Computed values

[harmonic transition-state theory on rev-vdW-DF2] cleavage of AlCl3* into AlCl2* and Cl* on NiAl(110) with Al/Ni termination and 3.7 preadsorbed Cp per nm², slab cell with a surface area of 1.64 nm² (remark: this method missed its lab check on clean surfaces' barriers; an adsorbed state may be short-lived; the saddle has no imaginary mode on a rigid slab; may be too fast, as any rise to the separated fragments isn't counted): log10 of the forward rate coefficient in s⁻¹ at 200 °C = -0.6, log10 of the forward rate coefficient in s⁻¹ at 300 °C = 1.6, log10 of the forward rate coefficient in s⁻¹ at 400 °C = 3.1
[harmonic transition-state theory on optB88-vdW//rev-vdW-DF2] Nb(CH3)3Cl2* → Nb(CH2)(CH3)2Cl2* + H* on NbSi2(10-12), Si-terminated, 3.3 N(CH3)2 nm⁻² precoverage, slab cell with a surface area of 1.53 nm² (remark: the same calculation in rev-vdW-DF2 missed its lab check on clean surfaces' barriers; the layer rearranges into a higher form than its reference, and a lower one may exist; the search may have missed a lower arrangement of the layer; may be too fast, as any rise to the separated fragments isn't counted): log10 of the forward rate coefficient in s⁻¹ at 200 °C = 9.1, log10 of the forward rate coefficient in s⁻¹ at 300 °C = 9.8, log10 of the forward rate coefficient in s⁻¹ at 400 °C = 10.3, log10(s_r) at 300 °C, with s_r the reactive sticking coefficient without blocking by the layer = -5.9
[harmonic transition-state theory on optB88-vdW//rev-vdW-DF2] H2O2* → 2 OH* step on Mo(110) bearing an adlayer of 4.5 N(CH3)2/nm², slab cell with a surface area of 1.12 nm² (remark: the same calculation in rev-vdW-DF2 missed its lab check on clean surfaces' barriers; the layer rearranges into a higher form than its reference, and a lower one may exist; only an estimate, as no saddle converged): log10 of the forward rate coefficient in s⁻¹ at 200 °C = 13.0, log10 of the forward rate coefficient in s⁻¹ at 300 °C = 13.1, log10 of the forward rate coefficient in s⁻¹ at 400 °C = 13.1, log10 of the reverse rate constant in s⁻¹ at 300 °C, per site at unit coverages = -30.3
[harmonic transition-state theory on RPBE//rev-vdW-DF2] the reaction Ru(EtCp)(dmpd)* → Ru(dmpd)* + (EtCp)* on Ru(10-15) precovered with 11.8 H per nm², 1.69 nm² cell, dmpd: 2,4-dimethylpentadienyl (remark: the barrier may be far too high, as the path may not begin at the reactant's lowest pose; DFT didn't follow the whole path; may be too fast, as any rise to the separated fragments isn't counted; the reactant is unbound in this method, so this means little): log10 of the forward rate coefficient in s⁻¹ at 200 °C = -5.7, log10 of the forward rate coefficient in s⁻¹ at 300 °C = -2.4, log10 of the forward rate coefficient in s⁻¹ at 400 °C = 0.0
[harmonic transition-state theory on rev-vdW-DF2] CH2CCH(CH2)O(a) → CH2CH(O)CCH(a) + H(a) on the Ir(100) facet (remark: this method missed its lab check on barriers): log10 of the forward rate coefficient in s⁻¹ at 200 °C = 10.8, log10 of the forward rate coefficient in s⁻¹ at 300 °C = 11.2, log10 of the forward rate coefficient in s⁻¹ at 400 °C = 11.5, log10 of the reverse rate constant in s⁻¹ at 300 °C, per site at unit coverages = 7.3
[harmonic transition-state theory on r²SCAN+rVV10//rev-vdW-DF2] COH(ads) → CO(ads) + H(ads) on Al/Cu-terminated η2-CuAl(001) in the b < c < a axis setting (remark: the same calculation in rev-vdW-DF2 missed its lab check on barriers): log10 of the forward rate coefficient in s⁻¹ at 200 °C = 5.2, log10 of the forward rate coefficient in s⁻¹ at 300 °C = 6.6, log10 of the forward rate coefficient in s⁻¹ at 400 °C = 7.5, log10 of the reverse rate constant in s⁻¹ at 300 °C, per site at unit coverages = -2.5
[harmonic transition-state theory on rev-vdW-DF2] surface step Al(CH3)2* + NiCl2* → Al(CH3)2Cl* + NiCl* on the aluminum-terminated (10-11) face of Ni2Al3 (remark: this method missed its lab check on barriers; the saddle is only one stage's, and another may be higher; DFT didn't follow the whole path): log₁₀(k_1/s⁻¹), forward step, per site with θ = 1 for each adsorbed reactant, T = 200 °C = 10.7, log₁₀(k_1/s⁻¹), forward step, per site with θ = 1 for each adsorbed reactant, T = 300 °C = 10.9, log₁₀(k_1/s⁻¹), forward step, per site with θ = 1 for each adsorbed reactant, T = 400 °C = 11.1, log10 of the reverse rate constant in s⁻¹ at 300 °C, per site at unit coverages = 9.8
[harmonic transition-state theory on optB88-vdW//rev-vdW-DF2] formation of surface-bound cyclopentadiene and H* from cyclo[CH2CH2CHCHCH]* on Ti5Si3(0001) terminated by both silicon and titanium (remark: the same calculation in rev-vdW-DF2 missed its lab check on barriers; the program warned about an electronic state): log10 of the forward rate coefficient in s⁻¹ at 200 °C = 6.7, log10 of the forward rate coefficient in s⁻¹ at 300 °C = 8.0, log10 of the forward rate coefficient in s⁻¹ at 400 °C = 8.9, log10 of the reverse rate constant in s⁻¹ at 300 °C, per site at unit coverages = -1.1